Computed values

monoclinic Zr6CN5 (C2/m) was studied in r2SCAN, where its stiffness matrix element C44 equals 185 GPa, its stiffness matrix element C55 equals 183 GPa, its stiffness matrix element C66 equals 162 GPa, its stiffness matrix element C15 equals -29.2 GPa, its stiffness matrix element C25 equals 32.8 GPa and its stiffness matrix element C35 equals -1.4 GPa.